According to r2SCAN+rVV10, a (100)-oriented surface of anti-Th3P4-type La4Bi3 (terminated by half a layer of La, with Bi beneath and, on the other side, terminated by half a layer of La, with 2 Bi beneath) has a mean surface energy of 0.90 J/m² and a mean tensile surface stress averaged over directions of 0.1 N/m.

At the DFT-r2SCAN level, the (001) surface of Ta3PdCu (I4mm) (ending in Cu over Ta and, on the other side, ending in Pd over Ta) shows a mean surface energy of 2.14 J/m² and a mean tensile surface stress averaged over directions of 2.2 N/m.

According to PBE0, the complex formed by a La atom occupying a Zr lattice site and a N atom occupying an O lattice site (La(Zr)–N(O)) in zircon (ZrSiO4) has a binding energy (positive if they attract) (La_Zr(-1) + N_O(+2) → La_Zr–N_O(+1)) of 0.75 eV, a binding energy (positive if they attract) (La_Zr(-1) + N_O(+1) → La_Zr–N_O(0)) of 0.42 eV, a binding energy (positive if they attract) (La_Zr(-1) + N_O(0) → La_Zr–N_O(-1)) of -0.19 eV and a binding energy (positive if they attract) (La_Zr(-1) + N_O(-1) → La_Zr–N_O(-2)) of -0.63 eV.

At the r2SCAN with HSE06 band edges level, a N atom occupying an O lattice site (N(O)) in Na2PdP2O7 (C2/c) (4e site at (0, 0.53, 0.25), most favorable growth conditions for the defect) (remark: further charges may be stable) shows a formation energy with Fermi level in mid gap of 3.91 eV.

At the r2SCAN+rVV10 with HSE06 band edges level, a vacant In site (Va(In)) in Zn3In2Se6 (R3) (at (0, 0, 0.5) on Wyckoff site 3a, growth optimized to form this defect) (remark: further charges may be stable) shows a formation energy with Fermi level at valence band top (charge -3) of 5.72 eV.

According to DFT-HSE06, a (110)-oriented surface of gamma-lithium iodate (LiO-terminated, with Li beneath, from the bulk band edges) has an electron affinity of 2.53 eV.

At the r2SCAN with HSE06 band edges level, Mg vacancy in Mg4ZnO5 (C2/m) (site 4i at 0.2 0 0.8, in the growth that favours it most) shows a formation energy with Fermi level at valence band top (charge +2) of 3.71 eV, a formation energy with Fermi level at valence band top (charge -1) of 4.62 eV and a formation energy with Fermi level at valence band top (charge -2) of 6.27 eV.

According to DFT-HSE06, a (01-18)-oriented surface of PbSnTe2 (R3m) (Pb-terminated, with Te beneath, from the bulk band edges) has an ionization energy of 4.05 eV.

At the DFT-r2SCAN level, the complex formed by a P atom occupying a Si lattice site and a vacant Si site (P(Si)–Va(Si)) in zircon-type hafnium silicate (remark: P_Si–v_Si(-3) may not be converged; P_Si–v_Si(-5) has rearranged away from the named sites; P_Si–v_Si(-5) may not be converged; P_Si–v_Si can rearrange into a lower defect) shows a transition level above valence band (-3/-5) of 5.69 eV.

At the DFT-HSE06 level, a (10-14)-oriented surface of YZnPO (R-3m) (ZnO-terminated, with P beneath, from the bulk band edges) shows an ionization energy of 4.48 eV.

At the DFT-r2SCAN level, a (10-11)-oriented surface of Y10RhAl3 (P63/mmc) (Y-terminated, with 2 Al beneath) shows a work function of 3.16 eV.

According to r2SCAN+rVV10, a statistically disordered mixed crystal of SnS1−xSex (x = 0.625) (Pnma) has a mixing energy of 3.7 meV/atom, an interaction parameter of 0.031 eV per shared site, a density of 5.69 g/cm³ and a volume above Vegard's law of 0.4 %.

According to DFT-HSE06, Ca on Hf's site next to W on Hf's site in monoclinic HfO2 (P21/c) has a metastable transition level above valence band (+1/0) of 0.52 eV and a metastable transition level below conduction band (+1/0) of 5.17 eV.

At the r2SCAN with HSE06 band edges level, interstitial H in Lu5GaS9 (P-1) (in the growth that favours it most) shows a formation energy with Fermi level in mid gap of 1.26 eV.

According to r2SCAN+rVV10, Na2Ir(OH)6 (P-1) has an exfoliation energy without relaxing the layer of 39.8 meV/Å², a layer spacing in the crystal of 4.61 Å and a shortest contact between layers of 1.98 Å.

According to DFT-r2SCAN, a (10-2)-oriented surface of CaZrGeO5 (P-1) (O-terminated, with O and O beneath) has a filled surface states above valence top of 0.71 eV and a tensile surface stress averaged over directions of 0.7 N/m.

At the r2SCAN+U level, a (101)-oriented surface of Sr2CoSi2O7 (P-421m) (terminated by O (out of 3 O), with Sr, 2 O (out of 3 O) and Si beneath) shows an outer atoms move out from slab middle (O) of -0.10 Å.

At the DFT-r2SCAN level, a (110)-oriented surface of A15 vanadium-gallium (terminated by half a layer of V, with V beneath and, on the other side, terminated by half a layer of V, with 2 Ga beneath) shows a mean surface energy of 2.46 J/m² and a mean tensile surface stress averaged over directions of 1.5 N/m.

At the DFT-r2SCAN level, a statistically disordered mixed crystal of RhIn1−xMnx (x = 0.75) (Pm-3m) shows a mixing energy of -10.0 meV/atom, an interaction parameter of -0.106 eV per shared site, a density of 9.80 g/cm³ and a volume above Vegard's law of 0.6 %.

According to r2SCAN+rVV10 with HSE06 band edges, O on S's site in ZrS3 (P21/m) (site 2e at 0.74 0.25 0.45, in the growth that favours it most) has a formation energy with Fermi level in mid gap of 1.29 eV.

According to r2SCAN+rVV10, a statistically disordered mixed crystal of GeS1−xSex (x = 0.5) (Pnma) has a volume of 22.5 Å³/atom.

At the r2SCAN with HSE06 band edges level, a Mg atom occupying an Y lattice site (Mg(Y)) in cubic yttrium oxide (Ia-3) (24d site (0.28, 0, 0.25)) (remark: further charges may be stable) shows a zero phonon line (electron capture at charge 0) of 4.32 eV, a relaxation energy (electron capture at charge 0) of 1.11 eV, a mean phonon energy (electron capture at charge 0) of 49 meV, a lower bound on the Huang Rhys factor (electron capture at charge 0) of 22.6, a classical barrier to nonradiative capture (electron capture at charge 0) of 2.32 eV and an emission peak if radiative (electron capture at charge 0) of 3.21 eV.

At the DFT-r2SCAN level, a (111)-oriented surface of spinel MgRh2O4 (Fd-3m) (terminated by half a layer of Rh, with Mg beneath) shows a work function of 3.50 eV.

At the r2SCAN with HSE06 band edges level, an Ag atom occupying a Cd lattice site (Ag(Cd)) in wurtz-stannite Li2CdSiS4 (remark: further charges may be stable) shows a unpaired electrons (charge 0) of 1 and a unpaired electrons (charge -1) of 0.00.